First-principles data

dissociation of Mo(HBr)(NH2)Br* into Mo(NH2)Br* and HBr* on Mo/N-terminated β-Mo2N(001) by harmonic transition-state theory on RPBE//rev-vdW-DF2 → log10 of the forward rate coefficient in s⁻¹ at 200 °C 11.3, log10 of the forward rate coefficient in s⁻¹ at 300 °C 11.5, log10 of the forward rate coefficient in s⁻¹ at 400 °C 11.7
near-interfacial H_i defect in an a-HfO2/a-Al2O3 stack, z = 2.7 Å into a-HfO2 (z = 0 at interface 1), nearest bonded atoms 1 O at q = +1 and 2 Hf at q = -1 by hybrid DFT (HSE06) (remark: one site in one model; the H stays a proton, with its electrons on the stack's own atoms; this method missed its lab check) → isotropic 177Hf hyperfine parameter at the most spin-polarized atom in charge state 0 145.0 MHz
BP (space group F-43m) doped with 6.7×10²⁰ cm⁻³ Te occupying 1.56% of the P sublattice, non-SOC calculation, ordered array of neutral impurities, host at its undoped r2SCAN lattice constants by LAK on r2SCAN geometries (remark: not checked against measurements) → VBM energy of the doped crystal relative to the pristine VBM, after alignment at the host cores -0.023 eV, unfolded spectral weight of the valence band maximum 99 %, Te contribution to the valence band maximum 1.1 %, shift of the conduction band minimum on doping, referenced to the host atomic cores -0.064 eV, retained spectral weight at the conduction band minimum (CBM) 97 %, atom-projected weight of Te at the conduction band edge E_C 3.7 %
amorphous ternary oxide containing indium and zinc in a mole ratio of 1 to 3, O atom (bonded to 2 In and 2 Zn; 3.65 Å from the defect) at an O vacancy with one H 3.7 Å away (charge -1; as H on metal; the missing O was bonded to 4 Zn; the metals nearest to the vacant site are Zn at 1.3 Å, Zn at 1.7 Å, Zn at 1.7 Å, Zn at 2.8 Å and In at 3.3 Å) by DFT (r2SCAN) (remark: such values missed their lab check; a learned potential made the glass; it may ionize in a larger cell; metals trap two of the electrons, and in HSE06 such forms are almost never as stable as charge +1; includes a lasting rearrangement of the glass) → ¹⁷O NMR quadrupolar coupling parameter C_Q -1.68 MHz, asymmetry parameter of the nuclear quadrupole interaction 0.42
alpha-Al2O3 (space group R-3c), Ru on Al's site, charge +1, spin 1, about C1 symmetry, nucleus: O with 3 Al at 1.89 to 2.06 Å and 1 Ru at 1.98 Å, 1.98 Å from the atom with the most spin by hybrid DFT (HSE06) → ¹⁷O principal hyperfine coupling constant (smallest in magnitude) -1.21 MHz, principal component of A(¹⁷O) with the second-largest magnitude 3.27 MHz, principal component of A(¹⁷O) with the largest absolute value -10.1 MHz, core contribution to the ¹⁷O Fermi contact term 2.91 MHz
a single Ti adatom at a close-packed step of V(110) by DFT-PBEsol → d(V)_min at the bottom of the step 2.38 Å, AIM atomic charge at the step's foot 0.40 e, magnitude of the Hirshfeld spin moment at the step's foot 0.02 Bohr magnetons
polar orthorhombic (Pca21) Hf0.25Zr0.75O2 with Sc on 6.25% of the cation sites and compensating vacancies on 1.56% of the O sites, stress-free, one quasi-random Zr23Hf7Sc2O63 cell, uniform polarization reversal with oxygen crossing the cation planes, through Pbcm by r2SCAN+rVV10 → V‡ per cation site 33.02 Å^3, computed band gap (at the transition state) 3.82 eV
homogeneous gas-phase protolytic reaction between SiCl(CH3)3 and HI producing SiClI(CH3)2 and CH4 by PW6B95-D3(BJ)//ωB97X-D3(BJ) → molar reaction enthalpy Δ_rH at T = 298 K -85.9 kJ/mol
reaction Co(iPr-amd)2* → Co(iPr-amd)* + iPr-amd* on Si-terminated CoSi2(111) precovered with 6.1 Co per nm², 1.49 nm² cell, iPr-amd: N,N'-diisopropylacetamidinate by r2SCAN+rVV10//rev-vdW-DF2 (remark: the same calculation in rev-vdW-DF2 missed its lab check on clean surfaces' barriers; the program warned about an electronic state; DFT didn't follow the whole path; may be bound too weakly, as this method favours another spin; the top lies below the separated reactants or products) → barrier height from the adsorbed reactant to the transition state -0.40 eV
the reaction (CH3)2NNH2* → CH3N(CH2)NH2* + H* on Ru(0001) precovered with 0.6 cymene per nm², 1.59 nm² cell, cymene: p-cymene by RPBE//rev-vdW-DF2 → barrier height from the adsorbed reactant to the transition state 0.71 eV
α-cristobalite SiO2(101) with 4.9 single silanols per nm², reaction Ga-O-H* + Ti(OMe)4 → Ga-O-Ti(OMe)3* + MeOH (next cycle's ligand exchange; following O-H* + GaMe3 → O-GaMe2* + CH4 and then O-GaMe2* + H2O → O-GaMe(OH)* + CH4 and then O-GaMe(OH)* + H2O → O-Ga(OH)2* + CH4; the grafted Ga is bonded to one O and one OH of the surface), 1.63 nm² cell by rev-vdW-DF2//r2SCAN+rVV10 (remark: not checked against measurements; the reference surface relaxed to a lower form; the starting fragment isn't quite the equation's) → E_rxn (non-interacting reactants to non-interacting products) -0.05 eV, energy of reaction ΔE_r at the most favourable site studied (reactants and products both separated) -0.51 eV, energy of the adsorbed products relative to the separated reactants, prior to desorption -1.14 eV, energy cost of releasing the product molecule from the surface into the gas phase 1.09 eV
4H-SiC, (Cl_C + Sc_Si) complex, 4H polytype, charge -1, spin 1/2, on the hexagonal site of C and the quasi-cubic site of Si, about C1 symmetry, nucleus: Cl with 2 Si at 2.14 to 2.38 Å and 1 Sc at 2.33 Å, part of the defect, 2.38 Å from the atom with the most spin by r2SCAN on HSE06 geometries → ³⁵Cl NQCC -19.7 MHz, spin density integrated over the atom's Voronoi cell 0.025 electrons
rhombohedral YOF (space group R-3m), Au_i center by DD-RSH-CAM (remark: this charge state isn't settled) → d_NN(Au–O) at q = +5 2.01 Å, d_NN(Au–O) at q = +3 2.00 Å, d_NN(Au–O) at q = +1 2.06 Å
substitutional Ta on Si sites at the (113) twin boundary in C54 TiSi2, 1.4 nm⁻² solute, setting a < b < c by DFT-PBEsol (remark: not checked against measurements) → E_seg (best site, relative to the matching site in bulk TiSi2, negative if bound) -1.97 eV
Co (space group P63/mmc), S_i center, ferromagnetic phase, S2 pressure of 1 bar, in the absence of compound formation by RPBE (remark: not checked against measurements) → common logarithm of the equilibrium S-to-host atom ratio in solid solution at 100 °C -32.0, common logarithm of the equilibrium S-to-host atom ratio in solid solution at 400 °C -19.7, common logarithm of the equilibrium S-to-host atom ratio in solid solution at 800 °C -13.9
the reaction Ir(Me-amd)(CO)* → Ir(Me-amd)* + CO* on Si-terminated IrSi(011) (axes b < a < c) precovered with 15.3 Si per nm², 1.57 nm² cell, Me-amd: N,N'-dimethylacetamidinate by harmonic transition-state theory on r2SCAN+rVV10//rev-vdW-DF2 (remark: the same calculation in rev-vdW-DF2 missed its lab check on clean surfaces' barriers; the surface itself rearranges; the layer is metastable) → log10 of the forward rate coefficient in s⁻¹ at 200 °C 3.1, log10 of the forward rate coefficient in s⁻¹ at 300 °C 5.0, log10 of the forward rate coefficient in s⁻¹ at 400 °C 6.3
orthorhombic Sb2Se3, Mo_i center by hybrid DFT (HSE06) (remark: a lower state may be missing; less sure for a partly filled d or f shell; this method missed its lab check) → (3+/2-) transition level above the valence band 1.06 eV, (3+/2-) transition level below the conduction band 0.38 eV
vacuum-separated HfO2 (111) slab containing 6 cation planes and constructed from the non-centrosymmetric orthorhombic structure (space group Pca2_1), polar axis c, with 1 × (OH⁻ added on the positive face and H⁺ added on the negative face), doped with 1 Ti for Hf per 45 Å² cell, dopants in the outermost cation layer at the polarization's negative face by r2SCAN on r2SCAN+rVV10 geometries (remark: the same calculation in r2SCAN+rVV10 missed its lab check) → titanium segregation energy E_seg (zero at mid-film, negative = more stable) -0.290 eV per Ti
diamond cubic Si, (Au_Si + S_Si) complex, charge 0, spin 1/2, about Cs symmetry, nucleus: Si with 4 Si at 2.32 to 2.36 Å, 3.83 Å from the atom with the most spin, mean of 2 alike by hybrid DFT (HSE06) → spin density integrated over the atom's Voronoi cell 0.018 electrons, atomic s spin population ρ_s (PAW sphere) 0.002 electrons, p-orbital spin population in the atom's PAW sphere 0.007 electrons
oxygen-vacancy–fluorine complex near the interface of a-Al2O3-capped β-Ga2O3(-201), within non-crystalline Al2O3, 3.1 Å from interface no. 1 by hybrid DFT (HSE06) (remark: one site in one model) → net spin magnetic moment in charge state +1 0.00 Bohr magnetons, nearest-neighbor distance of the F atom, to Al, charge state +1 1.845 Å, IAO atomic charge of F for the defect in charge state +1 -0.51 e
V2AlC (space group P63/mmc), O trapped at a vacancy of Al, O next to 2 Al and 2 V by DFT (r2SCAN) (remark: rough, from a coarse k-mesh) → relaxation volume ΔV_rel 0.8 Å^3
bare Ir(111), ordered monolayer of the carboxylic acid C5H10O2 (R-COOH → RCOO* + ½ H2, R = butyl) by r2SCAN+rVV10 on rev-vdW-DF2 geometries (remark: this kind of calculation missed its lab check) → molecular areal density of lowest energy per molecule (candidates 3.93, 4.49 and 5.24) 4.49 molecules/nm²
Mo(110), with half a layer of O in threefold hollows (2×1), one impact of a neutral 35 eV Ar atom, incident along the normal, aimed at a point 0.1 Å from the highest Mo atom, on a line that passes 1.77 Å from O 1.1 Å above the top and 1.78 Å from O 1.1 Å above the top, slab at 0 K, depths below the host's highest atom, negative above it by r2SCAN molecular dynamics (remark: one trajectory, not a mean) → potential energy change at 128.8 fs 18.42 eV, potential energy change at 380.8 fs 10.52 eV
amorphous ternary oxide containing indium and zinc in a mole ratio of 1 to 5, O atom (bonded to 4 Zn at 1.95 to 2.07 Å), undefected host, quenched structure no. 6 by HSE06 on r2SCAN geometries (remark: such values missed their lab check; a learned potential made the glass) → ¹⁷O NMR quadrupolar coupling parameter C_Q -4.39 MHz
hydroxylated monoclinic HfO2(-111), with 2.3 terminal OH and 2.3 bridging OH per nm², F atom (bonded to Ta, and to Hf of the surface; F-Ta 2.19 Å, F-surface Hf 2.10 Å) of intact adsorbed TaF5, coverage 0.76 per nm² by r2SCAN ΔSCF on r2SCAN+rVV10 geometries (remark: its lab check passed, but had no case like this; partly dissociated, with a bond stretched by over 18%; a bond of the surface opens) → F 1s BE (vs. E_vac of the adsorbate-free surface, one-point calibration to experiment) 690.09 eV
amorphous InGaZnO4, Zn atom (bonded to 5 O; 3.64 Å from the defect) at interstitial H (charge +1; as a hydroxyl; nearest metals Zn at 2.6 Å, In at 2.6 Å, Ga at 2.6 Å, In at 2.7 Å and Zn at 2.8 Å) by DFT (r2SCAN) (remark: not checked against measurements; a learned potential made the glass; includes a lasting rearrangement of the glass; without the cell's charged background, about 0.2 eV higher per unit of positive charge; with the core hole its sign may differ) → Zn 1s XPS binding energy shift (initial-state approximation) referenced to the mean of all Zn sites in the defect-free film 0.05 eV, initial-state Zn 1s core-level binding energy shift relative to the same atom in the defect-free structure 0.07 eV
heavily boron-doped In2O3 (Ia-3) with 6.25% indium-site substitution (1.9×10²¹ cm⁻³), dopants: neutral and periodic, site neighbors: 6 O, lattice: undoped r2SCAN, site symmetry: 1, SOC: off by DFT (r2SCAN) (remark: not checked against measurements; another form is close in energy, and other methods may prefer it) → energy of the lowest VBM-derived level in the doped crystal relative to the undoped VBM -0.014 eV, spectral weight of the lowest VBM-derived level 13 %, dopant-induced energy shift of the second-lowest-lying state split from the valence-band edge 0.063 eV, spectral weight (SW) of the second lowest of the levels split from the top of the valence band 41 %, ΔE on doping of the third-lowest level into which the VB edge splits 0.308 eV, spectral weight of level 3 (third-lowest in energy) of the split valence band edge 8 %
amorphous multicomponent oxide with In, Ga and Zn cations in a mole ratio of 1:4:1, O atom (bonded to 1 In, 1 Ga and 2 Zn; 3.74 Å from the defect) at interstitial H (charge +1; as a hydroxyl; nearest metals Ga at 2.3 Å, Ga at 2.6 Å, In at 2.7 Å, Zn at 3.0 Å and Ga at 3.2 Å) by LAK on r2SCAN geometries (remark: such values missed their lab check; a learned potential made the glass) → ¹⁷O NMR quadrupolar coupling parameter C_Q -2.00 MHz
bare Cu(111), reaction ZnEt* → Zn* + Et* (further dissociation; following ZnEt2 → ZnEt* + Et*; the grafted Zn is bonded to three Cu of the surface), 0.88 nm² cell by r2SCAN+rVV10 (remark: other bonds change too) → Bader charge of reacting Cu (TS) 0.15 e, Bader charge of reacting Zn (TS) 0.31 e, Bader charge of reacting C (TS) -0.25 e
the reaction cod* + O* → cyclo[CH2CH2CHCHCH2CHCHCH]* + OH* on Rh(100), cod: 1,5-cyclooctadiene by rev-vdW-DF2 (remark: a lower path, on which other bonds change too, may exist) → C-H separation at the saddle point for the dissociating bond 1.42 Å, transition-state H–O distance for the bond being formed 1.19 Å, absolute value of the transition-state imaginary frequency, frozen slab 1316 cm⁻¹, q_Bader(ads) at the TS -0.75 e, ZPE correction to E_a,fwd -0.13 eV
β-Si3N4(0001) with 6.0 NH2 and 6.0 NH per nm², etch step (*N)2(*NH)SiF + HF(g) + H2O(g) → (*N)2SiF2···*NH2 + H2O(g) (HF adding across the Si-N back bond (to *NH), with H2O as the proton's relay), 1.50 nm² cell by ωB97M-V//r2SCAN+rVV10 with a CCSD(T) cluster correction (remark: r2SCAN+rVV10 missed its lab check on barriers; a lower path may exist) → activation barrier relative to the adsorbed state 1.69 eV, transition-state energy relative to the separated reactants 0.49 eV, reverse activation barrier relative to an intermediate 0.96 eV, effective activation energy E_a,eff (largest uphill climb from any state to a later one, desorption included) 1.69 eV
wurtzite AlN (space group P63mc), Zr on Al's site next to a vacancy of N, charge -1, spin 1/2, about Cs symmetry, nucleus: Al with 4 N at 1.87 to 1.90 Å, 5.3 Å from the atom with the most spin, mean of 2 alike by hybrid DFT (HSE06) → spin density integrated over the atom's Voronoi cell 0.010 electrons, atomic s spin population ρ_s (PAW sphere) 0.003 electrons, p-orbital spin population in the atom's PAW sphere 0.004 electrons, d contribution to the site's PAW-sphere spin magnetisation 0.001 electrons